[vdW-DF-cx] HfCoNiSi2 in C2/m, neutral Ni vacancy, 30-atom cell: density of states within about 0.4 eV of the Fermi energy = 0.585 states/eV per atom